First-principles data

CuPdO2 [Pmna]
functional: r2SCAN+U
average volume per atom: 11.6 Å^3/atom

Co2ZrGe (331) surface [Fm-3m]
functional: r²SCAN
work function φ: 4.10 eV

SiS [C2/c]
functional: HSE06
calculated min. direct gap: 2.19 eV

ferric selenide (Fe2Se3) [R-3c]
functional: r²SCAN
average volume per atom: 19.9 Å^3/atom

Sc6MnNi [Imm2]
functional: r²SCAN
magnetic moment per atom: 0.00 μB/atom

Ru2AgGe [P63/mmc]
functional: r²SCAN
remark: the magnetic order is undecided
highest magnetic moment on any atom: 0.32 Bohr magnetons
magnetization: 0.13 T
absolute value of the spin polarization at EF: 31 %
energy of the lowest non-ferromagnetic order relative to the ferromagnetic state: 1 meV per magnetic atom

MnAlO2 (01-12) surface [R-3m]
functional: r²SCAN
surface energy: 1.40 J/m^2

Zn2HfGeO6 [C2/m]
functional: HSE06
E_form: -2.23 eV atom⁻¹

hexagonal FeInO3 [P63/mmc], transition: Néel
functional: HSE06 fit to orders
θCW (HSE06, fit to magnetic configurations): -1010 K

MnFe2P3 [Pnma], (101) surface
functional: r²SCAN
surface energy: 1.44 J/m^2

Ni2Pd4CuAg (103) surface [P4/mmm]
functional: r²SCAN
surface energy: 1.55 J/m^2

Ba4As2Te [Cc]
functional: r2SCAN+rVV10
shear modulus μ: 20 GPa
Young's modulus of elasticity: 50 GPa

Sc6Ni8Ir8Si7 [Fm-3m]
functional: r²SCAN
compression modulus: 204 GPa

Th3Mo2N7 [Pm]
functional: r²SCAN
calculated density: 9.43 g/cm³
cohesive energy (E_coh): 6.52 eV atom⁻¹
D(EF): 0.285 per eV per atom

SrLa2NiTe5 [Pnma]
functional: r²SCAN
E_form: -1.41 eV atom⁻¹

In33As28S7 [R3]
functional: r2SCAN+rVV10
compression modulus: 50 GPa